First-principles data

Within DFT (PBEsol), HfWNbN3 (Imm2) (at 16 GPa) is found to have a cell length a of 3.019 Å, a b of 4.322 Å, a lattice constant c of 9.362 Å, a mass density of 13.52 g cm⁻³, a mean NN distance of 2.131 Å and a mean distance between the tungsten site and the 6 closest atoms of 2.172 Å.
MnFe7 (P2/m) was studied in DFT (PBE), where its cell length a equals 2.451 Å, its b equals 4.019 Å, its lattice constant c equals 9.320 Å, its mass density equals 8.093 g cm⁻³, its mean NN distance equals 2.442 Å and its β (conventional cell) equals 94.97 degrees.
Measurements on unstrained SrZrO3 (tetragonal perovskite, I4/mcm) find a density of 5.3 g/cm³ (1173 K, theoretical density). Measurements on unstrained SrZrO3 (tetragonal, I4/mcm) find a = 5.85, c = 8.295 Å (high-temperature form, above 900 C). Within DFT (PBE), tetragonal perovskite SrZrO3 (+1.6% uniaxial strain along [001]) is found to have a cell length a of 5.790 Å, a lattice constant c of 8.538 Å, a mass density of 5.265 g cm⁻³, a mean NN distance of 2.218 Å, a minimum first-shell distance around Sr of 2.648 Å and a d_max from Sr to its first coordination shell of 2.895 Å.
When MoN (hexagonal) is measured, the density is 9.18 g/cm³ (theoretical (full) density). Within PBE+D3(BJ), NiAs-type MoN is found to have a cell length a of 2.831 Å, a lattice constant c of 5.652 Å, a mass density of 9.310 g cm⁻³, a mean NN distance of 2.160 Å and a closest interatomic contact involving molybdenum of 2.160 Å.
Within DFT (PBEsol), YSc2InN4 (I-4m2) is found to have a cell length a of 4.628 Å, a lattice constant c of 9.241 Å, a mass density of 5.867 g cm⁻³, a mean NN distance of 2.241 Å, a minimum first-shell distance around In of 2.315 Å and a d_max from In to its first coordination shell of 2.421 Å.
Within DFT (PBE), Mn2PBr (R3m) (at 2 GPa) (remark: not the ground state) is found to have a cell length a of 3.490 Å, a lattice constant c of 22.77 Å, a mass density of 4.577 g cm⁻³, a mean NN distance of 2.349 Å, a minimum first-shell distance around P of 2.261 Å and a d_max from P to its first coordination shell of 2.283 Å.
ScB5N6 (R32) (at 1.5 GPa) was studied in PBE+D3(BJ), where its cell length a equals 4.618 Å, its lattice constant c equals 17.83 Å, its mass density equals 2.769 g cm⁻³, its mean NN distance equals 1.506 Å, its minimum first-shell distance around N equals 1.381 Å and its d_max from N to its first coordination shell equals 1.541 Å.
InGaSeTe (P4/mmm) was studied in DFT (PBE), where its cell length a equals 4.282 Å, its lattice constant c equals 5.797 Å, its mass density equals 6.109 g cm⁻³ and its mean NN distance equals 2.898 Å.
Within r2SCAN meta-GGA, Sc2TaNbO8 (P2) (-0.75% uniaxial strain along [001]) is found to have a cell length a of 4.838 Å, a b of 5.705 Å, a lattice constant c of 5.076 Å, a mass density of 5.830 g cm⁻³, a mean NN distance of 1.949 Å and a minimum first-shell distance around O of 1.878 Å.
Within DFT (PBE), Be5Fe2Al4 (C2/m) (-2.4% biaxial strain in the (001) plane) is found to have a cell length a of 7.355 Å, a b of 4.267 Å, a lattice constant c of 7.900 Å, a mass density of 3.662 g cm⁻³, a mean NN distance of 2.271 Å and a minimum first-shell distance around Al of 2.446 Å.
Within DFT (PBEsol), K3W4O12 (Im-3m) (at 12 GPa) is found to have a cell length a of 7.650 Å, a mass density of 7.748 g cm⁻³, a mean NN distance of 2.036 Å, a minimum first-shell distance around O of 1.913 Å, a d_max from O to its first coordination shell of 1.913 Å and a volumetric change of -4.637 %.
Ru4RhCo3 (Pmm2) was studied in DFT (PBEsol), where its cell length a equals 2.635 Å, its b equals 4.114 Å, its lattice constant c equals 9.024 Å, its mass density equals 11.61 g cm⁻³, its mean NN distance equals 2.542 Å and its minimum first-shell distance around Co equals 2.520 Å.
AlB5N6 (R3) (at 4 GPa) was studied in DFT (PBEsol), where its cell length a equals 4.575 Å, its lattice constant c equals 12.92 Å, its mass density equals 3.512 g cm⁻³, its mean NN distance equals 1.584 Å, its minimum first-shell distance around B equals 1.535 Å and its d_max from B to its first coordination shell equals 1.669 Å.
When RbBe2BO3F2 (R32) is measured, a = 4.434, c = 19.758 Å (R32, single crystal, X-ray diffraction). RbBe2BO3F2 (R32) was studied in DFT (PBEsol), where its cell length a equals 4.447 Å, its lattice constant c equals 19.87 Å, its mass density equals 2.932 g cm⁻³, its mean NN distance equals 1.609 Å, its minimum first-shell distance around Rb equals 2.838 Å and its d_max from Rb to its first coordination shell equals 2.838 Å.
In the lab, WN (hexagonal, P-6m2) shows a density of 15940 kg/m³. WN (P6_3mc) was studied in r2SCAN meta-GGA, where its cell length a equals 2.904 Å, its lattice constant c equals 6.441 Å, its mass density equals 13.97 g cm⁻³, its mean NN distance equals 1.998 Å, its minimum first-shell distance around N equals 1.998 Å and its d_max from N to its first coordination shell equals 2.075 Å.
A sheet of HfTiS2Se2 was studied in DFT (PBE), where its cell length a equals 3.601 Å, its b equals 6.230 Å, its mean NN distance equals 2.509 Å, its distance between the outermost atomic planes equals 3.028 Å, its minimum first-shell distance around Hf equals 2.515 Å and its d_max from Hf to its first coordination shell equals 2.684 Å.
Sr2MnFeO6 (Fm-3m) (at 7.5 GPa) was studied in DFT (PBE), where its cell length a equals 7.600 Å, its mass density equals 5.781 g cm⁻³, its mean NN distance equals 2.054 Å, its minimum first-shell distance around Mn equals 1.906 Å, its d_max from Mn to its first coordination shell equals 1.906 Å and its volumetric change equals -4.403 %.
Within DFT (PBE), Ga2NP (P3m1) (P3m1 order with 25% unlike pairs) is found to have a cell length a of 3.561 Å, a lattice constant c of 11.73 Å, a mass density of 4.756 g cm⁻³ and a mean NN distance of 2.104 Å.
Hf4Sn2SiGeO16 (Pmmm) was studied in DFT (PBE), where its cell length a equals 6.264 Å, its b equals 6.706 Å, its lattice constant c equals 6.737 Å, its mass density equals 7.675 g cm⁻³, its mean NN distance equals 1.962 Å and its minimum first-shell distance around Si equals 1.848 Å.
WMoO6 (Cmmm) (at 10 GPa) was studied in r2SCAN meta-GGA, where its cell length a equals 7.258 Å, its b equals 12.57 Å, its lattice constant c equals 7.500 Å, its mass density equals 5.470 g cm⁻³, its mean NN distance equals 1.874 Å and its minimum first-shell distance around O equals 1.869 Å.
HfZrVRe3 (P6_3mc) (+3% biaxial strain in the (0001) plane) was studied in DFT (PBE), where its cell length a equals 5.456 Å, its lattice constant c equals 8.222 Å, its mass density equals 13.78 g cm⁻³, its mean NN distance equals 2.733 Å, its minimum first-shell distance around Zr equals 2.993 Å and its d_max from Zr to its first coordination shell equals 3.306 Å.
As measured, CuH (P63mc) has a = 2.89, c = 4.61 Å (wurtzite, X-ray and neutron diffraction) and a density of 6.38 g/cm³ (wurtzite (B4)). Within DFT (PBEsol), CuH (P63mc) is found to have a cell length a of 2.820 Å, a lattice constant c of 4.484 Å, a mass density of 6.942 g cm⁻³ and a mean NN distance of 1.711 Å.
Tm3CoGe3 (Cmcm) was studied in DFT (PBE), where its cell length a equals 4.009 Å, its b equals 10.38 Å and its lattice constant c equals 13.41 Å.
Within DFT (PBE), In4PAsSb2 (R3m) (-1% biaxial strain in the (0001) plane) is found to have a cell length a of 4.449 Å, a lattice constant c of 44.41 Å, a mass density of 5.293 g cm⁻³, a mean NN distance of 2.685 Å, a minimum first-shell distance around P of 2.581 Å and a d_max from P to its first coordination shell of 2.677 Å.